Compound  Symmetry  System  Theory  Remark  Result
HfF4 (100)  -  ligand transfer F* + TiCl4 → Cl* + TiFCl3, which hands Cl to a top Hf atom (originally bonded to 6 F), 1.52 nm² cell  rev-vdW-DF2//r2SCAN+rVV10  r2SCAN+rVV10 missed its lab check on barriers; a higher saddle may lie on the way; a lower path may exist; the saddle may be that of another motion  activation energy from the adsorbed state 0.35 eV; energy of the TS referenced to the separated reactants -0.25 eV; ETS − E_products(ads) 0.06 eV; overall barrier including desorption (largest rise from any state to a later one) 0.64 eV
bond scission of adsorbed Mo(OH) that gives MoO* and H* on molybdenum (110)  -  -  r2SCAN+rVV10//rev-vdW-DF2  the same calculation in rev-vdW-DF2 missed its lab check  activation barrier relative to the adsorbed reactant 0.65 eV
monoclinic HfTe3  P21/m, #11  r2SCAN structure, axes b < a < c  PBEsol + Boltzmann transport with a constant mean free path  the same calculation in r2SCAN missed its lab check; without dispersion, so weakly bound layers or chains may lie too far apart; so anisotropic that a polycrystal's value can lie far from the mean; numerically unsure, as it hardly conducts in one direction  Hall carrier concentration nH at 295 K (from the magnitude of the mean RH) 0.598 ×10²² cm⁻³
hexagonal Pd2Si  P-62m, #189  random distribution of Si on the Pd sublattice, 3.2 per 100 lattice sites, or 5% of the Pd sites  r2SCAN on PBEsol geometries  a cell changed shape, which a film might not allow  density of states at the Fermi level 0.18 states/(eV atom)
an adlayer of (CH3)3CN on Mo/Si-terminated tetragonal MoSi2(110)  -  1.61 nm² cell  RPBE//rev-vdW-DF2  not checked against measurements; a forced packing, past saturation  E_f/adsorbate (mean) at 3.7 per nm², gas references CH4, NH3 and H2 4.59 eV
reaction Ru(Me-amd)(CO)2* → Ru(CO)2* + Me-amd* on Ru(10-11)  -  Me-amd: N,N'-dimethylacetamidinate  RPBE//rev-vdW-DF2  -  activation barrier relative to the adsorbed reactant 0.58 eV
amorphous In-Ga-Zn oxide (In:Ga:Zn = 5:1:6)  -  O atom (bonded to 2 In, 1 Ga and 1 Zn; 2.69 Å from the defect) at an O vacancy (charge 0; the missing O was bonded to 2 In, 1 Ga and 1 Zn; nearest metals Ga at 1.6 Å, In at 1.8 Å, Zn at 2.3 Å, In at 2.7 Å and In at 3.5 Å)  DFT-r2SCAN  not checked against measurements; a learned potential made the glass; with the core hole its sign may differ  initial-state contribution to the O 1s binding energy shift from the average over O atoms in the defect-free film 0.19 eV; initial-state ΔBE(O 1s) vs. the same atom without the defect 0.04 eV
amorphous Al2O3 surface with an OH density of 7.2 nm⁻²  -  reaction [C2H3O2]* + Ru(EtCp)2 → EtCp* + [C2H3O2]Ru(EtCp)* (Ru(EtCp)2 = bis(ethylcyclopentadienyl)ruthenium) at a full inhibitor layer of acetic acid (bound by AcOH + OH* → C2H3O2* + H2O; 5.4 per nm²), less one molecule per cell,, 1.11 nm² cell, gas at 10 Pa  transition-state theory on optB88-vdW//r2SCAN+rVV10  not checked against measurements; from a constrained structure, not a true saddle; one patch of a glass that a learned potential made; the final products' energy is unknown; the reference layer relaxed to a lower form; the slab has a lower form; with estimated vibrations  log10 of the net rate per site in s⁻¹ at 150 °C, for this reaction in the absence of competing ones -39.8; log10 of the net rate per site in s⁻¹ at 250 °C, for this reaction in the absence of competing ones -32.6; log10 of the net rate per site in s⁻¹ at 350 °C, for this reaction in the absence of competing ones -27.8
HfO2(-111) (monoclinic, hydroxylated, 2.3 terminal OH nm⁻² + 2.3 bridging OH nm⁻²)  -  Cl atom (bonded to Ta, and to Hf of the surface; Cl-Ta 2.48 Å, Cl-surface Hf 2.62 Å) of intact adsorbed TaCl5, coverage 0.76 per nm²  r2SCAN ΔSCF on r2SCAN+rVV10 geometries  its lab check passed, but had no case like this; a bond of the surface opens  Cl 2p3/2 XPS peak position on a binding-energy scale zeroed at the adsorbate-free surface's vacuum level and calibrated with one measured line 204.23 eV
α-GeTe  R3m, #160  yttrium-for-germanium substitution  r2SCAN+rVV10 with HSE06 band edges  a further charge may be stable; this method missed its lab check  highest thermodynamically stable charge state 1 e; lowest stable net charge 0.00 e
bare GaN(10-10)  -  etch step CHF3(g) → CF2 (near the surface, with no covalent bond to it) + F (on 1 Ga) + H (on 1 N) (CHF3 breaking its C-F bond), 0.99 nm² cell  r2SCAN+rVV10  not checked against measurements  ΔE_ads prior to reaction (< 0 when bound) -0.60 eV; product energy relative to the separated reactants -0.17 eV
β-Si3N4(0001) (NH2: 6.0 nm⁻², NH: 6.0 nm⁻²)  -  band of the scissor of NH2 bonded to Mo (one mode per cell) at the reacting site after the step N-MoF5* + NH3 → N-MoF4(NH2)* + HF (earlier: MoF6 binds at N-H and loses F as HF; one surface proton had also moved), 1.5 nm² cell  rev-vdW-DF2  not checked against measurements; the product may have lower forms  absolute IR intensity A per cell (E-field perpendicular to the surface) 13 km/mol